1. elementary step NH₃* + Cl* → NH₂* + HCl* on Cu(111): harmonic transition-state theory on rev-vdW-DF2 (remark: this method missed its lab check on barriers) log10 of the site-normalized forward rate constant in s⁻¹ at unit coverages, 200 °C -3.0, log10 of the site-normalized forward rate constant in s⁻¹ at unit coverages, 300 °C -0.2, log10 of the site-normalized forward rate constant in s⁻¹ at unit coverages, 400 °C 1.8, log10(k_rev/s⁻¹) at 300 °C, per site at unit coverages 12.5
2. amorphous In-Ga-Zn-O (In:Ga:Zn = 2:1:1), O atom (bonded to 2 In and 1 Ga; 3.47 Å from the defect) at an O vacancy holding one H (charge -1; as H on metal; the missing O was bonded to 3 In and 1 Zn; nearest metals Zn at 1.9 Å, In at 2.2 Å, In at 2.2 Å, In at 2.8 Å and Zn at 3.5 Å): LAK on r²SCAN geometries (remark: such values missed their lab check; a learned potential made the glass; it may ionize in a larger cell; metals trap two of the electrons, and in HSE06 such forms are almost never as stable as charge +1) ¹⁷O NMR quadrupolar coupling parameter C_Q 3.67 MHz
3. amorphous Al₂O₃ film on amorphous InGaZn₄O₇, O atom (bonded to 1 Sn at 1.97 Å, 1 In at 2.15 Å and 2 Zn at 2.15 to 2.25 Å; bonded to the added Sn; 3.6 Å into the amorphous InGaZn4O7 from the interface) at Sn on Zn's site with added H (charge +3; 3.3 Å into the amorphous InGaZn4O7 from the interface) in a stack: HSE06 ΔSCF (remark: atoms' shifts narrowly missed their lab check; one small model of the interface) O 1s BE shift vs. the same atom without the defect 1.60 eV
4. bare TiN(100) slab, reaction WF6 → WF5* + F* at a full inhibitor layer of bis(dimethylamino)dimethylsilane (bound by SiMe2(NMe2)2 → SiC4H12N* + C2H6N*; 1.1 per nm²), 1.78 nm² of surface per supercell: r²SCAN+rVV10 (remark: not checked against measurements) ETS relative to the separated reactants -2.80 eV, reaction barrier from the adsorbed state 0.67 eV, change in transition-state energy due to the inhibitor (inhibited − uninhibited, most favorable site on each) 0.32 eV, final-state energy with products adsorbed, relative to reactants at infinite separation -4.66 eV